hcp Au (P63/mmc)
functional: LDA (VWN)
remark: doubtful
electronic density of states near the Fermi level (within about 0.4 eV): 0.328 states/eV per atom

SrAu3Ag2 (P6/mmm)
functional: PBEsol
electronic density of states near the Fermi level (within about 0.4 eV): 0.385 states/eV per atom

Au2GaSn2 (Cmc21), In substituting for Ga, 1 in 6
functional: HSE06
electronic density of states near the Fermi level (within about 0.4 eV): 0.239 states/eV per atom

Co₃Ni (P6̄m2, no. 187)
functional: LDA
electronic density of states near the Fermi level (within about 0.4 eV): 1.180 states/eV per atom
spin polarization near the Fermi level: -41.35 %
maximum site-projected spin moment: 1.511 μ_B

VMn₂As (Fm3̄m, no. 225)
functional: r²SCAN
electronic density of states near the Fermi level (within about 0.4 eV): 0.349 states/eV per atom

V₇Co (Im3̄m, no. 229), molybdenum substitutional on vanadium (next to 8 V), substituted fraction x = 1/28
functional: BEEF-vdW
electronic density of states near the Fermi level (within about 0.4 eV): 1.302 states/eV per atom

ordered Sn₀.₅Ge₀.₅ (P4̄m2, no. 115)
functional: r²SCAN+rVV10
electronic density of states near the Fermi level (within about 0.4 eV): 0.100 states/eV per atom

La₂Pd₂Pt₂AgGa₃ (I2₁2₁2₁, no. 24)
functional: r²SCAN
electronic density of states near the Fermi level (within about 0.4 eV): 0.536 states/eV per atom

SrNi₄O₈ (R3̄m, no. 166), palladium substitutional on nickel (site 1 of 2), substituted fraction x = 1/8
functional: PBEsol
electronic density of states near the Fermi level (within about 0.4 eV): 0.476 states/eV per atom
spin polarization near the Fermi level: 46.67 %
total magnetization of the cell: 3.974 μ_B
maximum site-projected spin moment: 0.779 μ_B

LaCoAl6 (P4/mmm), Ge substituting for Al (5-fold site), 1 in 24
functional: r²SCAN+SOC
electronic density of states near the Fermi level (within about 0.4 eV): 0.358 states/eV per atom

Ca₂Pt₃PdSi₄ (C222, no. 21), neutral silicon interstitial, cell size N_atoms = 30
functional: r²SCAN
electronic density of states near the Fermi level (within about 0.4 eV): 0.346 states/eV per atom

La₃PdGa₃Ge₂ (P6̄2m, no. 189), bismuth substitutional on germanium, 25% Bi doping
functional: WC
electronic density of states near the Fermi level (within about 0.4 eV): 0.490 states/eV per atom

Ca₂Pd₄SnSi₃ (P4̄m2, no. 115), indium substitutional on tin, substituted fraction x = 1/4
functional: MVS
electronic density of states near the Fermi level (within about 0.4 eV): 0.431 states/eV per atom

NbPtS₂Te₂, two-dimensional structure
functional: r²SCAN
electronic density of states near the Fermi level (within about 0.4 eV): 0.471 states/eV per atom

Pt₇Cu (Fm3̄m, no. 225)
functional: PBEsol
electronic density of states near the Fermi level (within about 0.4 eV): 1.166 states/eV per atom

Ta3MoC2 (P3m1), neutral Mo vacancy, 24-atom cell
functional: MS0
electronic density of states near the Fermi level (within about 0.4 eV): 0.383 states/eV per atom